Calculations on an In atom (bonded to 6 O at 2.12 to 2.27 Å) in non-crystalline InGaZnO4 (quenched, defect-free, sample ID 8) with LAK on r²SCAN geometries (remark: such values missed their lab check, which had only other elements; a learned potential made the glass) yield a quadrupole coupling C_Q of ¹¹⁵In of -166 MHz.
With LAK on r²SCAN geometries, we obtain for an In atom (neighbours O at 2.06, 2.10, 2.12, 2.21 and 2.21 Å; nearest metal Ga at 3.12 Å; 2.29 Å from the defect) at an O vacancy (charge +2; the missing O was bonded to 2 In and 2 Ga; nearest metals Ga at 2.2 Å, In at 2.3 Å, In at 2.5 Å, Ga at 2.8 Å and Zn at 3.3 Å) in amorphous In-Ga-Zn-O (In:Ga:Zn = 4:1:1) (remark: such values missed their lab check, which had only other elements; a learned potential made the glass; includes a lasting rearrangement of the glass) a quadrupole coupling C_Q of ¹¹⁵In of -215 MHz and a field-gradient asymmetry η of 0.85.
Calculations on an In atom (with a share of the trapped electrons; neighbours O at 2.08, 2.15, 2.26 and 2.31 Å; nearest metal In at 2.87 Å; 2.76 Å from the defect) at interstitial H (charge -1; as a hydroxyl; nearest metals Zn at 2.5 Å, Zn at 2.6 Å, Zn at 2.7 Å, In at 2.8 Å and Zn at 3.0 Å) in a-In-Zn-O (cation ratio In:Zn = 1:1) with HSE06 on r²SCAN geometries (remark: such values missed their lab check, which had only other elements; a learned potential made the glass; it may ionize in a larger cell; metals trap two of the electrons, and in HSE06 such forms are almost never as stable as charge +1; includes a lasting rearrangement of the glass) yield a quadrupole coupling C_Q of ¹¹⁵In of 191 MHz and a field-gradient asymmetry η of 0.75.
Calculations on an In atom (bonded to 6 O at 2.06 to 2.55 Å) in amorphous In-Ga-Zn-O (In:Ga:Zn = 1:1:4) (quenched, defect-free, sample ID 3) with LAK on r²SCAN geometries (remark: such values missed their lab check, which had only other elements; a learned potential made the glass; the sign means little, as η is near 1) yield a quadrupole coupling C_Q of ¹¹⁵In of -230 MHz.
Calculations on an In atom (bonded to 6 O; 3.68 Å from the defect) at an O vacancy holding one H (charge -1; as H on metal; the missing O was bonded to 3 In and 1 Zn; nearest metals Zn at 1.8 Å, In at 1.8 Å, In at 2.2 Å, Zn at 2.9 Å and In at 3.2 Å) in a-In-Zn-O (cation ratio In:Zn = 2:1) with LAK on r²SCAN geometries (remark: such values missed their lab check, which had only other elements; a learned potential made the glass; it may ionize in a larger cell; metals trap two of the electrons, and in HSE06 such forms are almost never as stable as charge +1) yield a quadrupole coupling C_Q of ¹¹⁵In of 211 MHz.
With LAK on r²SCAN geometries, we obtain for an In atom (bonded to 5 O at 2.05 to 2.26 Å) (the higher in coupling of 2 such) in amorphous In-Ga-Zn-O (In:Ga:Zn = 2:1:1) (quenched, defect-free, sample ID 3) (remark: such values missed their lab check, which had only other elements; a learned potential made the glass) a quadrupole coupling C_Q of ¹¹⁵In of 184 MHz.
With HSE06 on r²SCAN geometries, we obtain for an In atom (bonded to 5 O at 2.03 to 2.40 Å) in amorphous In-Ga-Zn-O (In:Ga:Zn = 3:1:2) (quenched, defect-free, sample ID 1) (remark: such values missed their lab check, which had only other elements; a learned potential made the glass) a quadrupole coupling C_Q of ¹¹⁵In of -380 MHz.
With HSE06 on r²SCAN geometries, we obtain for an In atom (with a share of the trapped electrons; neighbours O at 2.11, 2.12, 2.17 and 2.20 Å; nearest metal Zn at 2.60 Å; 2.17 Å from the defect) at an O vacancy holding one H (charge -1; as H on metal; the missing O was bonded to 1 In, 1 Ga and 2 Zn; nearest metals Zn at 1.6 Å, In at 2.0 Å, In at 2.2 Å, Zn at 2.3 Å and Ga at 3.0 Å) in amorphous In-Ga-Zn oxide (In:Ga:Zn = 4:2:3) (remark: such values missed their lab check, which had only other elements; a learned potential made the glass; it may ionize in a larger cell; metals trap two of the electrons, and in HSE06 such forms are almost never as stable as charge +1) a quadrupole coupling C_Q of ¹¹⁵In of -195 MHz and a field-gradient asymmetry η of 0.27.
Calculations on an In atom (bonded to 6 O; 3.75 Å from the defect) at an O vacancy holding two H (charge 0; as two H on metals; the missing O was bonded to 3 In and 1 Ga; nearest metals Ga at 1.9 Å, In at 2.2 Å, In at 2.3 Å, In at 2.5 Å and In at 3.4 Å) in a-In-Ga-O (cation ratio In:Ga = 2:1) with LAK on r²SCAN geometries (remark: such values missed their lab check, which had only other elements; a learned potential made the glass) yield a quadrupole coupling C_Q of ¹¹⁵In of 126 MHz.
With HSE06 on r²SCAN geometries, we obtain for an In atom (bonded to 6 O at 2.08 to 2.32 Å) in a-In-Ga-O (cation ratio In:Ga = 3:1) (quenched, defect-free, sample ID 4) (remark: such values missed their lab check, which had only other elements; a learned potential made the glass) a quadrupole coupling C_Q of ¹¹⁵In of -169 MHz.
Calculations on an In atom (bonded to 5 O; 3.93 Å from the defect) at interstitial H (charge +1; as a hydroxyl; nearest metals In at 2.4 Å, In at 2.4 Å, In at 2.8 Å, In at 2.9 Å and In at 3.3 Å) in amorphous In2O3 with LAK on r²SCAN geometries (remark: such values missed their lab check, which had only other elements; a learned potential made the glass) yield a quadrupole coupling C_Q of ¹¹⁵In of 209 MHz.
Calculations on an In atom (with a share of the trapped electrons; neighbours O at 2.16, 2.17, 2.23 and 2.28 Å; nearest metal In at 2.88 Å; 1.66 Å from the defect) at an O vacancy (charge 0; the missing O was bonded to 3 In; nearest metals In at 1.7 Å, In at 1.8 Å, In at 2.2 Å, In at 3.2 Å and Ga at 3.6 Å) in amorphous In-Ga-Zn-O (In:Ga:Zn = 3:1:1) with LAK on r²SCAN geometries (remark: such values missed their lab check, which had only other elements; a learned potential made the glass) yield a quadrupole coupling C_Q of ¹¹⁵In of 130 MHz and a field-gradient asymmetry η of 0.65.
With HSE06 on r²SCAN geometries, we obtain for an In atom (bonded to 5 O; to 6 O without the defect; 3.13 Å from the defect) at an O vacancy (charge +2; the missing O was bonded to 2 Ga and 1 Zn; nearest metals Zn at 2.1 Å, Ga at 2.3 Å, Ga at 2.8 Å, Zn at 3.1 Å and In at 3.1 Å) in amorphous In-Ga-Zn oxide (In:Ga:Zn = 2:1:2) (remark: such values missed their lab check, which had only other elements; a learned potential made the glass) a quadrupole coupling C_Q of ¹¹⁵In of -279 MHz.
With HSE06 on r²SCAN geometries, we obtain for an In atom (bonded to 6 O at 2.08 to 2.54 Å) in amorphous In-Ga-Zn-O (In:Ga:Zn = 5:1:3) (quenched, defect-free, sample ID 3) (remark: such values missed their lab check, which had only other elements; a learned potential made the glass) a quadrupole coupling C_Q of ¹¹⁵In of 283 MHz.
Calculations on an In atom (bonded to 5 O; 3.99 Å from the defect) at interstitial H (charge -1; as a hydroxyl; nearest metals In at 2.6 Å, Ga at 2.6 Å, In at 2.6 Å, Ga at 2.9 Å and Ga at 3.3 Å) in amorphous In-Ga-Zn oxide (In:Ga:Zn = 1:2:1) with HSE06 on r²SCAN geometries (remark: such values missed their lab check, which had only other elements; a learned potential made the glass; metals trap two of the electrons, and in HSE06 such forms are almost never as stable as charge +1; includes a lasting rearrangement of the glass) yield a quadrupole coupling C_Q of ¹¹⁵In of -167 MHz.
Calculations on an In atom (bonded to 6 O; 2.70 Å from the defect) at interstitial H (charge +1; as a hydroxyl; nearest metals Ga at 2.4 Å, In at 2.7 Å, Ga at 3.0 Å, Ga at 3.0 Å and In at 3.1 Å) in amorphous In-Ga oxide (In:Ga = 1:1) with HSE06 on r²SCAN geometries (remark: such values missed their lab check, which had only other elements; a learned potential made the glass) yield a quadrupole coupling C_Q of ¹¹⁵In of -219 MHz.